DFT results

- orthorhombic Sc3CuAl (space group Cmcm): r2SCAN meta-GGA density 3.78 g/cm³
- alpha-lead tetragermanate: r2SCAN meta-GGA density 5.93 g/cm³; vs experiment: PbGe4O9 (otjisumeite): density = 5.77 g/cm³ (single crystal, calculated from X-ray cell)
- monoclinic Ba6Sr3Ca2 (space group C2/m): r2SCAN meta-GGA density 2.92 g/cm³
- tetragonal La3SnO2 (space group I4/mmm): r2SCAN meta-GGA (remark: elastically unstable) density 6.61 g/cm³
- tetragonal Sr2NiPd3Sn4 (space group P-4m2): r2SCAN meta-GGA density 7.51 g/cm³
- cubic CuCr5S8 (space group F-43m): r2SCAN meta-GGA density 3.91 g/cm³
- Ag3SnF8 (space group C222): r2SCAN meta-GGA (remark: elastically unstable) density 4.61 g/cm³
- orthorhombic Cu2NiGeO4 (space group Fmm2): r2SCAN+U density 5.78 g/cm³
- orthorhombic Fe2CoRuP2 (space group Pmc21): r2SCAN meta-GGA density 8.18 g/cm³
- monoclinic Cs2NaTiF6 (space group C2/m): r2SCAN+U density 4.27 g/cm³
- La3NiGa3 (space group C2/m): r2SCAN meta-GGA (remark: elastically unstable) density 6.58 g/cm³
- orthorhombic CuPO4 (space group Pnma): r2SCAN meta-GGA (remark: elastically unstable) density 3.39 g/cm³